First-principles data

At the r2SCAN level, Sn$_2$Si$_3$GeSe$_{12}$ (P1, No. 1) (remark: doubtful) shows a hole effective mass m$_h$* harmonically averaged over directions of 1.000 m0. According to SCAN+rVV10, LaAuO (R$\bar{3}$m, No. 166) has a hole effective mass m$_h$* harmonically averaged over directions of 1.095 m0. At the rev-vdW-DF2 level, ordered In₀.₅Ga₀.₅AlS₂Se (Cm, No. 8) shows a hole effective mass m$_h$* harmonically averaged over directions of 0.779 m0 and a ΔE$_{mix}$ vs. Cmc21 InAlS$_2$Se and Cmc21 GaAlS$_2$Se of 4.992 meV per atom. According to optB88-vdW, BaPbCl$_4$ (P4/mmm, No. 123) has a hole effective mass m$_h$* harmonically averaged over directions of 1.587 m0, a shear modulus (VRH average) of 10.82 GPa, a VRH Young's modulus of 29.73 GPa, an elastic stiffness c11 of 54.88 GPa and an elastic stiffness c12 of 36.88 GPa. At the r2SCAN level, Pb5S3Te2 (R-3m) shows a hole effective mass m$_h$* harmonically averaged over directions of 0.170 m0. According to r2SCAN, Ba4O3 (P-43m) has a hole effective mass m$_h$* harmonically averaged over directions of 0.507 m0, a shear modulus (VRH average) of 9.88 GPa, a VRH Young's modulus of 27.06 GPa, an elastic stiffness c11 of 42.80 GPa, an elastic stiffness c12 of 30.33 GPa and an elastic stiffness c44 of 13.45 GPa. At the LDA level, Tl$_2$MnBr$_6$ (Fm$\bar{3}$m, No. 225) (remark: doubtful) shows a hole effective mass m$_h$* harmonically averaged over directions of 0.907 m0. At the rev-vdW-DF2 level, a nanosheet of BiSbS$_2$I$_2$ (Pmn2$_1$, No. 31) (1 layer) (remark: doubtful: the k-points may have missed a band edge, or a crossing of bands) shows a hole effective mass m$_h$* harmonically averaged over directions of 0.844 m0. At the PBEsol level, MgCd2Zn3O6 (P31m) shows a hole effective mass m$_h$* harmonically averaged over directions of 0.411 m0. At the r2SCAN level, AgCdHgBSe₄ (I-4, No. 82) shows a hole effective mass m$_h$* harmonically averaged over directions of 0.141 m0, a shear modulus (VRH average) of 18.91 GPa, a VRH Young's modulus of 51.44 GPa, an elastic stiffness c11 of 79.53 GPa, an elastic stiffness c12 of 51.58 GPa and an elastic stiffness c13 of 52.91 GPa. At the HSE06 level, CuAlSeTe (Cc, No. 9) shows a hole effective mass m$_h$* harmonically averaged over directions of 0.348 m0. At the r2SCAN level, Sr$_4$Po$_3$S (Pm$\bar{3}$m, No. 221) shows a hole effective mass m$_h$* harmonically averaged over directions of 0.328 m0, a shear modulus (VRH average) of 22.10 GPa, a VRH Young's modulus of 54.55 GPa, a highest zone-center phonon frequency of the computed cell of 135.6 cm⁻¹, a polycrystalline Poisson's ratio ν (Hill average) of 0.234 and a polycrystalline longitudinal sound velocity of 3.370 km s⁻¹. According to PBEsol, Mo2OsTe4 (P-1) (remark: doubtful: the gap is so narrow that the bands may be inverted) has a hole effective mass m$_h$* harmonically averaged over directions of 0.563 m0. At the SOGGA level, NaMg$_2$AlSe$_4$ (I$\bar{4}$2m, No. 121) (remark: doubtful) shows a hole effective mass m$_h$* harmonically averaged over directions of 1.572 m0. At the TPSS level, AgBC$_4$P$_2$N$_2$ (Cmm2, No. 35) shows a hole effective mass m$_h$* harmonically averaged over directions of 1.839 m0. According to optB88-vdW, a nanosheet of SnO$_2$ (tin dioxide) (P$\bar{3}$m1, No. 164) (1 layer) (remark: doubtful) has a hole effective mass m$_h$* harmonically averaged over directions of 3.711 m0. According to HSE06, BNbO$_4$ (F$\bar{4}$3m, No. 216) (remark: doubtful) has a hole effective mass m$_h$* harmonically averaged over directions of 2.002 m0. At the r2SCAN level, Rb$_2$ScSbTe$_4$ (P2/m, No. 10) (remark: doubtful) shows a hole effective mass m$_h$* harmonically averaged over directions of 0.567 m0. According to AM05, Na$_2$HgSnSe$_4$ (I$\bar{4}$, No. 82) has a hole effective mass m$_h$* harmonically averaged over directions of 0.516 m0. At the r2SCAN level, Mg2AuGaSe4 (I-42m) (remark: doubtful) shows a hole effective mass m$_h$* harmonically averaged over directions of 0.566 m0. At the SCAN+rVV10 level, AgHg$_3$BiO$_6$ (R$\bar{3}$c, No. 167) shows a hole effective mass m$_h$* harmonically averaged over directions of 1.477 m0. At the LDA level, a sheet of InGaSe3 (Cmc21) (1 layer) shows a hole effective mass m$_h$* harmonically averaged over directions of 0.493 m0. According to PBEsol, CsYMnBr$_6$ (P312, No. 149) (remark: doubtful) has a hole effective mass m$_h$* harmonically averaged over directions of 3.970 m0. According to optB86b-vdW, Li$_2$HgSiSe$_4$ (I$\bar{4}$2m, No. 121) has a hole effective mass m$_h$* harmonically averaged over directions of 1.283 m0.